First-principles data

Within HSE06@PBE, monoclinic lithium arsenide (Li$_2$As$_3$) [No. 12] is found to have a theoretical band gap E$_g$ of 0.99 eV.
tetragonal lead hafnium titanium oxide (Pb$_3$HfTi$_2$O$_9$) [No. 123] was studied in PBEsol0, where its theoretical band gap E$_g$ equals 3.53 eV.
tetragonal potassium aluminum fluoride (KAlF$_4$) [No. 119] (shear strain of +3% between the [100] and [001] directions) was studied in HSE06+D3(BJ)-ATM, where its theoretical band gap E$_g$ equals 8.61 eV.
A two-dimensional (2D) nanosheet of lead oxide (PbO) (biaxial strain ε$_∥$ = +1.5%) was studied in GGA-PBE, where its theoretical band gap E$_g$ equals 2.31 eV.